Calculated properties

Task: estimate the HSE06 hybrid DFT result for RbMgIrCl$_6$ (P312) (remark: doubtful).
Answer: hole conductivity effective mass (directional harmonic mean) 3.459 m_0